DFT results

## KYMgSeS2 [R3m]
r2SCAN results
shear modulus μ: 24 GPa
elastic modulus (E): 62 GPa

## Cu4BaNaKO8 [No. 59]
r2SCAN+U results
shear modulus μ: 22 GPa
elastic modulus (E): 59 GPa